Relaxed structures from a DFT study of these cases:
- an O vacancy with added H near the interface of amorphous HfO2 on amorphous Al2O3
- an O vacancy near the interface of amorphous HfO2 on amorphous Al2O3

They can include metastable forms and reference structures, such as a clean host or a free molecule. Learned potentials proposed many of the starting structures, and made any amorphous part.

A periodic cell (Al52HHf40O157, charge -1), relaxed in r2SCAN:
250
Lattice="11 0 0 0 11 0 0 0 23.3476" pbc="T T T"
Al 1.357 1.498 0.004
Al 3.335 7.137 0.006
O 0.77 4.508 0.154
Hf 0.044 6.56 0.203
Hf 4.699 2.21 0.445
O 9.712 3.052 0.542
O 3.756 5.428 0.527
O 7.26 7.297 0.497
Hf 1.4 9.424 0.503
O 2.541 0.184 0.721
Hf 8.213 1.83 0.847
Hf 8.1 8.953 1.108
Hf 4.375 9.947 1.119
O 1.75 7.442 1.164
O 10.143 8.257 1.187
O 4.466 7.776 1.327
O 8.646 10.993 1.522
O 7.431 4.998 1.59
O 1.006 1.92 1.739
O 6.348 9.803 1.827
O 5.057 3.74 1.923
Hf 5.241 5.798 1.943
O 10.145 5.628 2.024
O 4.502 1.204 2.115
Hf 0.089 3.755 2.149
O 1.067 9.706 2.561
O 7.153 1.808 2.7
Hf 2.436 0.711 2.873
Hf 2.818 8.159 2.938
O 1.665 4.405 3.026
O 3.697 10.055 3.107
Hf 10.688 8.24 3.194
O 8.453 9.013 3.202
Hf 8.432 5.265 3.288
Hf 7.35 10.871 3.341
O 3.864 6.37 3.351
O 9.543 3.482 3.542
O 6.6 6.479 3.526
Hf 5.268 2.68 3.657
O 1.183 7.062 3.686
O 3.437 1.938 4.178
O 9.391 6.937 4.245
O 7.079 4.003 4.351
O 8.929 0.535 4.522
O 1.224 0.886 4.484
O 4.483 4.319 4.526
Hf 2.493 5.342 4.533
Hf 7.434 7.948 4.751
O 6.379 9.78 4.787
Hf 8.357 2.504 5.009
O 10.754 9.114 5.033
O 3.053 8.373 5.104
O 6.39 1.606 5.176
Hf 10.723 0.086 5.479
O 1.83 3.632 5.575
Hf 5.66 5.6 5.594
O 7.688 6.098 5.84
O 5.674 7.617 5.833
Hf 4.51 9.312 5.907
O 4.061 0.289 6.07
Hf 2.548 1.727 6.085
O 1.243 6.139 6.076
O 10.242 2.087 6.189
O 9.984 5.13 6.195
Hf 10.401 7.223 6.173
O 8.554 8.581 6.292
O 3.768 5.788 6.532
O 1.366 0.075 6.867
O 4.239 2.828 6.91
O 8.081 3.193 6.895
Hf 0.601 4.222 7.027
Hf 5.578 1.252 7.117
O 0.787 8.233 7.413
O 9.846 10.65 7.427
O 7.669 0.848 7.5
O 6.214 5.026 7.505
Hf 8.313 5.11 7.504
Hf 2.528 7.027 7.569
Hf 7.837 9.866 7.576
O 5.797 10.154 7.671
O 3.628 8.766 7.827
O 1.533 2.513 7.858
O 9.469 6.87 7.993
Hf 9.361 1.826 8.053
O 1.444 5.452 8.426
Hf 0.622 10.007 8.366
O 9.998 3.874 8.471
Hf 4.739 4.088 8.478
O 3.778 0.846 8.656
O 5.883 2.395 8.813
O 4.044 5.984 9.275
O 10.954 0.863 9.386
O 8.343 9.309 9.38
Hf 4.245 10.001 9.379
Hf 2.17 1.716 9.61
O 3.147 3.575 9.694
O 8.11 5.428 9.697
O 2.091 10.386 9.78
Hf 9.474 7.471 9.904
O 8.802 2.206 9.999
O 2.222 7.399 10.042
O 5.75 8.506 9.996
O 10.965 8.761 9.984
Hf 2.156 5.299 10.286
O 5.831 0.045 10.395
Hf 9.625 4.017 10.528
O 5.666 4.103 10.529
O 0.778 3.808 10.561
Hf 5.576 2.03 10.813
Hf 4.452 7.209 10.856
Al 6.938 5.137 11.048
O 10.476 6.061 10.995
Hf 7.17 9.659 11.056
Hf 10.165 0.84 11.298
O 3.712 1.591 11.254
O 3.653 9.055 11.267
Hf 1.544 8.959 11.399
O 8.362 7.925 11.504
O 1.263 1.462 11.599
O 8.223 0.286 11.77
O 6.191 6.502 11.901
O 3.213 5.955 12.011
O 10.15 2.721 12.099
O 8.178 4.427 12.061
O 10.942 10.138 12.135
Al 0.87 3.188 12.231
Al 2.736 1.225 12.716
O 6.428 2.111 12.665
Al 10.739 6.282 12.76
O 1.103 7.456 12.845
Al 7.452 7.347 12.955
O 6.773 9.098 12.992
O 0.633 4.785 13.095
O 2.11 10.444 13.183
Al 8.08 1.37 13.296
O 2.231 2.913 13.365
O 9.046 6.328 13.526
Al 2.74 6.594 13.619
O 4.206 0.649 13.669
O 9.794 0.77 13.673
Al 8.332 4.571 13.915
Al 0.307 10.684 13.881
H 6.654 4.671 14.025
O 3.535 8.177 13.985
Al 5.596 1.56 14.158
Al 3.553 9.999 14.241
O 8.583 2.846 14.273
O 4.449 5.867 14.434
O 7.001 0.499 14.492
Al 6.823 9.749 14.649
Al 1.538 4.05 14.687
O 6.764 7.241 14.704
O 0.847 1.184 14.888
Al 10.185 2.115 14.912
Al 4.912 7.54 15.007
Al 5.448 4.657 15.14
O 2.002 5.79 15.067
O 10.803 9.626 15.207
O 5.272 2.879 15.302
O 10.835 3.783 15.319
O 5.177 9.48 15.268
O 8.208 9.166 15.585
O 8.418 5.192 15.767
O 3.002 10.711 15.765
Al 8.214 7.277 15.867
Al 2.186 1.281 16.043
O 2.411 3.142 15.989
O 9.995 7.057 16.166
O 9.61 1.188 16.305
Al 10.234 5.145 16.41
Al 9.315 10.383 16.356
Al 0.068 8.434 16.494
O 4.371 7.361 16.676
Al 2.248 6.201 16.816
O 5.89 4.879 16.879
Al 4.361 10.265 16.963
O 5.245 0.748 17.064
Al 5.508 2.407 17.083
O 1.639 7.881 17.126
O 7.248 2.805 17.338
Al 7.677 4.6 17.323
O 0.71 5.45 17.327
O 7.399 7.174 17.478
Al 8.504 1.611 17.582
O 10.36 9.672 17.632
O 8.017 10.929 17.622
O 2.496 1.491 17.744
Al 2.564 3.33 17.785
Al 5.66 7.632 17.823
O 9.564 4.291 17.876
O 3.214 5.148 17.873
O 5.6 9.365 18.036
O 3.006 10.025 18.189
O 4.43 3.134 18.363
Al 4.927 4.958 18.447
Al 2.164 8.607 18.668
Al 6.98 10.166 18.786
O 1.179 3.499 18.935
Al 0.165 5.015 19.023
O 9.15 2.004 19.14
O 7.646 5.08 19.057
O 5.376 6.56 19.159
Al 2.73 0.461 19.256
Al 8.067 6.915 19.258
Al 10.742 10.332 19.252
O 9.806 6.742 19.39
O 7.801 8.803 19.546
O 0.906 0.587 19.568
Al 8.838 3.791 19.591
O 0.713 8.92 19.642
O 1.191 6.208 19.899
O 3.129 7.873 19.904
O 6.778 0.395 20.119
Al 1.041 2.273 20.216
O 5.38 4.399 20.234
O 2.796 1.968 20.262
Al 4.02 3.178 20.402
Al 0.034 7.469 20.394
O 9.542 10.759 20.44
O 10.292 4.199 20.525
O 3.835 10.613 20.515
Al 8.341 1.235 20.583
Al 2.742 6.276 20.767
O 7.879 3.001 20.881
Al 5.778 6.049 20.971
O 7.337 6.924 20.981
O 3.018 4.492 21.121
Al 4.045 8.844 21.122
Al 5.329 0.241 21.288
Al 7.356 8.66 21.273
O 5.117 2.196 21.41
O 5.748 9.329 21.439
Al 6.424 3.433 21.668
O 4.377 6.919 21.697
O 0.515 2.403 21.922
O 10.938 7.943 22.08
Al 9.703 10.624 22.204
O 8.613 1.014 22.352
Al 10.398 3.846 22.361
O 6.425 5.05 22.381
O 1.967 6.333 22.382
O 8.466 9.357 22.467
O 9.437 5.446 22.725
O 3.144 8.916 22.699
Al 2.516 4.54 22.899
O 0.257 10.963 22.96
O 5.109 0.31 23.055
O 2.842 2.77 23.238
O 6.639 2.657 23.319
Al 7.781 5.701 23.326

A periodic cell (Al52HHf40O157, charge +3), relaxed in r2SCAN:
250
Lattice="11 0 0 0 11 0 0 0 23.3476" pbc="T T T"
Al 3.338 7.144 -0.002
O 0.793 4.495 0.145
Hf 0.096 6.537 0.236
Hf 1.232 9.473 0.346
Hf 4.728 2.281 0.451
O 9.705 3.068 0.5
O 3.797 5.442 0.518
O 2.458 0.141 0.556
O 7.169 7.234 0.645
Hf 8.207 1.831 0.802
Hf 4.553 9.97 0.975
O 1.796 7.574 1.149
Hf 8.114 8.921 1.074
O 10.116 8.236 1.161
O 4.454 7.821 1.314
O 8.635 10.973 1.48
O 7.511 4.952 1.578
O 1.014 1.916 1.665
Hf 5.387 5.824 1.844
O 6.358 9.806 1.801
O 4.434 1.171 2.036
O 5.099 3.765 1.952
O 10.218 5.643 2.014
Hf 0.095 3.744 2.137
O 0.977 9.791 2.386
O 7.099 1.766 2.641
O 3.521 9.944 2.689
Hf 2.369 0.709 2.757
O 1.679 4.377 3.019
Hf 2.924 8.017 3.057
Hf 10.709 8.278 3.17
O 8.475 9.009 3.173
Hf 8.464 5.259 3.295
O 3.949 6.308 3.341
Hf 7.424 10.882 3.335
O 9.564 3.483 3.541
O 6.639 6.467 3.508
Hf 5.276 2.646 3.66
O 1.243 7.11 3.678
O 3.458 1.85 4.142
O 9.442 6.939 4.231
O 1.227 0.894 4.423
O 7.107 4.012 4.354
O 8.951 0.586 4.517
O 4.482 4.243 4.597
Hf 2.55 5.215 4.562
Hf 7.469 7.946 4.741
O 6.424 9.798 4.787
O 3.175 8.527 4.983
O 10.788 9.162 4.974
Hf 8.376 2.542 5.059
O 6.424 1.643 5.203
Hf 10.748 0.124 5.453
O 1.851 3.58 5.589
Hf 5.682 5.591 5.582
O 7.715 6.098 5.84
O 5.721 7.62 5.821
Hf 4.611 9.319 6.004
O 4.136 0.293 6.088
Hf 2.596 1.691 6.072
O 1.256 6.102 6.051
O 10.269 2.131 6.234
O 9.986 5.116 6.227
Hf 10.4 7.194 6.163
O 8.612 8.584 6.267
O 3.769 5.885 6.451
O 1.401 0.078 6.823
O 8.088 3.207 6.948
O 4.264 2.836 6.968
Hf 0.602 4.187 7.04
Hf 5.622 1.286 7.156
O 0.804 8.231 7.367
O 9.878 10.677 7.404
O 7.705 0.872 7.535
O 6.195 5.034 7.501
Hf 8.3 5.12 7.531
Hf 7.886 9.89 7.542
Hf 2.517 7.001 7.568
O 5.838 10.164 7.701
O 3.631 8.754 7.829
O 1.553 2.498 7.883
O 9.456 6.861 8.006
Hf 9.391 1.856 8.103
Hf 0.62 10.02 8.313
O 1.456 5.442 8.436
O 10.02 3.904 8.539
Hf 4.79 4.058 8.553
O 3.801 0.865 8.684
O 5.92 2.39 8.897
O 4.078 5.973 9.309
O 10.959 0.886 9.407
O 8.37 9.365 9.352
Hf 4.254 10.018 9.379
Hf 2.184 1.713 9.627
O 3.142 3.569 9.717
O 2.079 10.423 9.747
O 8.059 5.371 9.756
Hf 9.457 7.512 9.884
O 10.976 8.771 9.92
O 5.729 8.516 10.002
O 8.84 2.256 10.075
O 2.241 7.4 10.082
Hf 2.209 5.299 10.285
O 5.805 0.054 10.426
O 5.65 4.078 10.644
Hf 9.61 4.106 10.584
O 0.741 3.972 10.675
Hf 5.574 2.018 10.907
Hf 4.414 7.27 10.867
Hf 7.183 9.698 11.013
Al 6.889 5.179 11.108
O 10.299 6.14 11.124
Hf 10.166 0.964 11.319
O 3.699 1.612 11.327
Hf 1.517 9.064 11.308
O 3.632 9.121 11.263
O 8.184 7.873 11.358
O 1.233 1.589 11.668
O 8.241 0.305 11.794
O 6.059 6.493 11.986
O 3.184 5.986 12.095
O 10.921 10.193 12.062
O 10.111 2.859 12.201
Al 0.823 3.35 12.34
O 8.041 4.613 12.319
Al 2.689 1.313 12.786
O 6.428 2.057 12.784
O 0.956 7.642 12.827
Al 10.567 6.454 12.864
Al 7.406 7.407 12.901
O 6.785 9.143 12.953
O 2.099 10.423 13.15
O 0.607 5.007 13.234
Al 8.094 1.26 13.36
O 2.22 3.042 13.44
H 5.58 5.043 13.449
Al 2.401 6.812 13.449
O 4.144 0.663 13.745
O 9.857 0.777 13.68
O 8.996 6.888 13.69
Al 0.303 10.616 13.818
O 3.609 8.108 13.873
Al 7.829 4.266 14.061
Al 3.564 9.975 14.141
O 5.89 4.537 14.223
Al 5.623 1.419 14.252
O 8.521 2.706 14.398
O 7.045 0.39 14.557
O 6.632 7.263 14.625
Al 6.898 9.651 14.643
Al 1.678 4.243 14.71
O 0.953 1.12 14.86
Al 10.256 2.087 14.929
O 2.251 5.984 14.988
Al 4.95 7.73 14.969
O 5.199 9.51 15.222
O 10.89 9.588 15.21
O 0.043 3.686 15.376
Al 4.834 4.097 15.644
O 8.37 5.1 15.608
Al 8.355 7.139 15.559
O 8.269 9.065 15.573
O 5.297 2.392 15.683
O 3.018 10.41 15.784
O 3.07 3.873 15.963
O 10.099 6.934 16.126
Al 1.974 0.724 16.181
O 9.746 1.132 16.336
Al 10.353 5.096 16.371
Al 9.321 10.32 16.371
O 4.381 7.026 16.458
Al 0.112 8.353 16.491
Al 2.481 6.226 16.827
O 5.784 4.768 16.992
Al 4.332 10.147 17.044
O 0.899 5.391 17.224
O 1.707 7.865 17.161
Al 7.63 4.782 17.307
O 7.467 6.883 17.292
Al 5.632 2.145 17.445
O 2.517 1.627 17.508
O 7.311 2.804 17.47
Al 8.599 1.608 17.571
Al 5.733 7.363 17.65
O 10.391 9.607 17.618
O 8.011 10.938 17.552
O 5.353 0.462 17.693
Al 2.641 3.445 17.767
O 5.529 9.075 17.821
O 9.623 4.417 17.855
O 3.263 5.24 18.172
O 2.894 10.088 18.194
O 4.442 3.072 18.485
Al 4.978 4.902 18.619
Al 6.741 10.237 18.576
Al 2.116 8.614 18.718
O 1.206 3.502 18.864
Al 0.226 5.018 18.962
O 9.248 2.001 19.133
O 7.66 5.085 19.092
O 5.48 6.55 19.151
Al 10.712 10.33 19.227
Al 2.711 0.478 19.303
Al 8.027 6.94 19.252
O 0.874 0.629 19.429
O 7.579 8.818 19.376
Al 8.851 3.794 19.548
O 9.752 6.901 19.451
O 0.711 8.972 19.709
O 1.139 6.249 19.904
O 3.13 7.888 19.909
O 6.749 0.371 20.074
Al 0.958 2.304 20.148
O 2.731 1.971 20.245
O 5.359 4.424 20.341
O 9.48 10.722 20.387
Al 8.306 1.23 20.516
Al 3.969 3.167 20.452
O 10.328 4.18 20.483
Al 0.011 7.523 20.459
O 3.824 10.618 20.515
Al 2.722 6.263 20.726
O 7.849 2.988 20.801
Al 5.809 6.103 21.017
O 7.346 7.003 21.009
O 2.971 4.492 21.12
Al 4.03 8.847 21.139
Al 7.299 8.753 21.135
Al 5.335 0.278 21.263
O 5.105 2.202 21.409
O 5.704 9.367 21.524
Al 6.432 3.462 21.644
O 4.374 6.949 21.697
O 0.507 2.385 21.885
Al 9.586 10.609 22.143
O 0.08 8.059 22.165
O 8.532 1.005 22.3
Al 10.422 3.855 22.331
O 6.479 5.083 22.398
O 1.977 6.337 22.387
O 8.412 9.303 22.421
O 9.499 5.515 22.695
O 3.149 8.954 22.761
Al 2.538 4.553 22.9
O 0.13 10.935 22.882
O 5.202 0.381 23.045
O 2.865 2.779 23.212
Al 1.381 1.53 23.272
O 6.657 2.708 23.294
Al 7.84 5.72 23.328

A periodic cell (Al52HHf40O157, charge +3), relaxed in r2SCAN:
250
Lattice="11 0 0 0 11 0 0 0 23.3476" pbc="T T T"
Al 3.315 7.159 0.001
O 0.774 4.504 0.145
Hf 0.077 6.545 0.225
Hf 1.211 9.486 0.345
Hf 4.71 2.283 0.438
O 9.694 3.067 0.506
O 3.772 5.457 0.528
O 2.439 0.152 0.557
O 7.145 7.255 0.629
Hf 8.195 1.833 0.811
Hf 4.54 9.98 0.976
Hf 8.106 8.931 1.096
O 1.772 7.59 1.158
O 10.099 8.235 1.164
O 4.437 7.83 1.315
O 8.62 10.973 1.487
O 7.504 4.974 1.58
O 1 1.922 1.673
Hf 5.381 5.818 1.824
O 6.342 9.817 1.812
O 5.088 3.761 1.943
O 4.432 1.162 2.022
O 10.213 5.654 2.023
Hf 0.089 3.754 2.131
O 0.948 9.81 2.385
O 7.102 1.77 2.649
O 3.499 9.941 2.686
Hf 2.356 0.705 2.752
O 1.679 4.376 3.012
Hf 2.932 8.007 3.056
Hf 10.717 8.265 3.157
O 8.466 9.013 3.184
Hf 8.459 5.262 3.303
O 3.957 6.298 3.339
Hf 7.404 10.881 3.353
O 9.558 3.483 3.535
O 6.63 6.467 3.509
Hf 5.277 2.634 3.644
O 1.249 7.109 3.686
O 3.471 1.817 4.141
O 9.447 6.943 4.226
O 7.092 3.993 4.345
O 1.23 0.877 4.427
O 8.961 0.567 4.506
O 4.482 4.224 4.583
Hf 2.564 5.196 4.554
Hf 7.479 7.937 4.747
O 6.411 9.775 4.792
Hf 8.381 2.523 5.032
O 3.199 8.506 4.985
O 10.794 9.133 4.981
O 6.435 1.599 5.174
Hf 10.753 0.096 5.449
O 1.867 3.55 5.569
Hf 5.697 5.571 5.554
O 7.737 6.06 5.798
O 5.745 7.594 5.849
O 1.279 6.074 6.045
Hf 4.629 9.287 6.014
O 4.148 0.261 6.108
Hf 2.606 1.66 6.062
Hf 10.445 7.18 6.143
O 10.283 2.103 6.216
O 10.004 5.095 6.193
O 8.61 8.568 6.28
O 3.788 5.848 6.44
O 1.411 0.048 6.814
O 4.288 2.807 6.94
O 8.092 3.175 6.921
Hf 0.611 4.151 7.008
Hf 5.646 1.263 7.136
O 0.837 8.204 7.369
O 9.89 10.644 7.416
O 7.72 0.828 7.514
O 6.223 5.027 7.482
Hf 8.325 5.094 7.493
Hf 2.552 6.964 7.582
Hf 7.905 9.847 7.583
O 5.858 10.136 7.73
O 1.576 2.468 7.867
O 3.667 8.722 7.852
O 9.486 6.841 7.979
Hf 9.406 1.809 8.077
Hf 0.652 9.991 8.314
O 1.431 5.416 8.419
O 10.03 3.857 8.488
Hf 4.8 4.047 8.505
O 3.838 0.864 8.709
O 5.95 2.381 8.865
O 4.021 5.959 9.212
O 10.975 0.853 9.405
O 8.383 9.293 9.399
Hf 4.29 10.028 9.375
Hf 2.181 1.714 9.639
O 3.181 3.559 9.701
O 8.118 5.377 9.728
O 2.102 10.412 9.731
Hf 9.496 7.452 9.865
O 10.989 8.746 9.933
O 8.849 2.206 10.041
O 2.267 7.397 10.036
O 5.783 8.436 10.087
Hf 2.16 5.242 10.258
O 5.853 0.012 10.458
Hf 9.661 4.018 10.526
O 0.816 3.756 10.578
O 5.67 4.102 10.58
Hf 4.316 7.254 10.774
Hf 5.591 2.006 10.865
O 10.52 6.045 10.963
Al 6.966 5.1 11.078
Hf 7.212 9.639 11.07
O 3.639 9.117 11.224
Hf 10.179 0.889 11.321
O 3.727 1.602 11.328
Hf 1.536 9.056 11.324
O 8.27 7.754 11.428
O 1.279 1.467 11.68
O 8.261 0.284 11.811
O 3.219 5.96 11.994
O 10.174 2.796 12.146
O 10.934 10.136 12.108
O 8.155 4.47 12.181
O 6.109 6.361 12.151
Al 0.911 3.203 12.289
O 6.459 2.102 12.716
Al 10.791 6.324 12.705
Al 2.758 1.222 12.8
O 1.087 7.553 12.769
H 5.561 5.895 12.902
Al 7.58 7.346 13.009
O 6.915 9.075 13.013
O 0.732 4.867 13.088
O 2.14 10.391 13.176
Al 8.126 1.359 13.344
O 2.235 2.923 13.482
O 9.18 6.351 13.543
Al 2.575 6.746 13.468
O 4.231 0.591 13.731
O 9.886 0.796 13.681
O 3.712 8.074 13.833
Al 8.604 4.56 13.939
Al 0.333 10.628 13.851
Al 5.631 1.515 14.193
Al 3.65 9.887 14.164
O 8.665 2.84 14.319
O 4.786 5.635 14.306
O 7.052 0.471 14.535
Al 1.661 4.234 14.69
O 6.862 7.196 14.681
Al 6.879 9.714 14.672
Al 5.005 7.353 14.922
O 0.933 1.1 14.961
Al 10.29 2.098 14.953
O 2.066 6.032 15
O 10.862 9.591 15.207
O 10.991 3.781 15.339
O 5.241 9.39 15.258
O 5.287 2.735 15.411
Al 4.667 4.408 15.525
O 8.261 9.129 15.607
O 8.417 5.138 15.713
O 3.018 10.372 15.745
Al 8.25 7.263 15.885
O 2.962 3.945 16.007
Al 2.005 0.674 16.238
O 10.012 7.019 16.209
O 9.669 1.173 16.327
Al 10.314 5.155 16.448
Al 9.327 10.37 16.373
Al 0.096 8.398 16.51
O 4.33 7.17 16.571
Al 2.412 6.265 16.846
O 5.739 4.819 16.952
Al 4.378 10.161 16.954
Al 5.516 2.307 17.202
O 1.666 7.908 17.181
O 5.241 0.636 17.286
O 7.248 2.803 17.342
Al 7.553 4.631 17.255
O 0.841 5.46 17.287
O 7.358 7.082 17.425
O 2.482 1.661 17.532
Al 8.51 1.609 17.56
O 10.4 9.681 17.623
O 7.996 10.926 17.582
Al 2.614 3.485 17.777
Al 5.62 7.52 17.765
O 9.66 4.375 17.913
O 5.509 9.237 17.998
O 2.874 10.143 18.144
O 3.229 5.299 18.197
O 4.417 3.131 18.441
Al 4.957 4.958 18.596
Al 2.105 8.677 18.712
Al 6.859 10.191 18.692
O 1.21 3.537 18.901
Al 0.202 5.032 18.998
O 7.624 5.069 19.004
O 9.142 2.027 19.113
O 5.44 6.591 19.208
Al 10.708 10.378 19.243
Al 2.713 0.529 19.258
Al 7.987 6.919 19.267
O 0.872 0.667 19.448
Al 8.847 3.819 19.549
O 9.718 6.87 19.473
O 7.643 8.809 19.487
O 0.682 8.996 19.707
O 1.109 6.264 19.94
O 3.102 7.924 19.906
O 6.717 0.413 20.054
O 2.749 1.995 20.247
Al 0.983 2.332 20.174
O 5.372 4.436 20.323
Al 3.982 3.197 20.424
O 9.466 10.776 20.391
Al 8.275 1.272 20.529
O 10.313 4.18 20.51
Al 10.983 7.543 20.453
O 3.812 10.638 20.49
Al 2.701 6.285 20.721
O 7.861 3.043 20.848
Al 5.753 6.099 21.043
O 7.323 6.946 21.041
O 2.984 4.515 21.125
Al 4.006 8.874 21.134
Al 5.311 0.295 21.249
Al 7.282 8.695 21.218
O 5.097 2.225 21.411
O 5.692 9.37 21.519
Al 6.417 3.479 21.663
O 4.338 6.973 21.708
O 0.502 2.394 21.898
Al 9.561 10.625 22.143
O 0.06 8.073 22.164
O 8.486 1.005 22.308
Al 10.399 3.857 22.338
O 1.957 6.347 22.395
O 8.411 9.302 22.442
O 6.4 5.088 22.451
O 9.472 5.522 22.705
O 3.128 8.972 22.762
Al 2.524 4.566 22.897
O 0.102 10.947 22.89
O 5.176 0.383 23.029
O 2.847 2.792 23.22
Al 1.367 1.542 23.281
O 6.644 2.709 23.307
Al 7.81 5.735 23.319
